DFT results

zinc-blende GaP (space group F-43m), Tc on Ga's site, in its lowest form at each charge
functional: DFT-HSE06
remark: it may have changed its form; not checked against measurements
(0/-1) charge transition level above the VBM at +1% strain under uniaxial stress along [110], most favorable defect orientation: 1.678 eV